DFT results

We ran ωB97M-V/SMD//B3LYP-D4 with no outer waters on aqueous [LaF2(H2O)6]⁺ (dodecahedral, singlet) and found that its lanthanum–fluorine Wiberg bond order (WBO) is 0.52, its WBI_min(La–OH2) is 0.20 and its maximum La–OH₂ Wiberg bond index is 0.23.